DFT results

Formula & Symmetry & Theory & Remark & Highest zone-center phonon [cm-1] \\
\hline
PbZnSSe & Pmm2 & PET-OMat-S (machine-learned potential) & without LO-TO splitting & 229 \\
Cu2ZnTiSe4 & I-42m & PET-MAD-S 1.6 (machine-learned potential) & without LO-TO splitting & 306 \\